{"formula": "Sc4CoNi3", "sg": "P4/mmm", "case": "(110) face, 6.6 Å thick film", "xc": "PBEsol", "mean distance to the closest neighbouring atom [Å]": 2.598, "slab thickness d between the centres of the outermost atoms [Å]": 4.453, "minimum distance between any two atoms [Å]": 2.483}
{"formula": "Ba2PtZn3Ga4", "sg": "P-4m2", "case": "neutral native barium interstitial, calculated in a cell of 30 atoms", "xc": "PBEsol", "DOS near E_F (about ±0.4 eV) [states/eV per atom]": 0.495}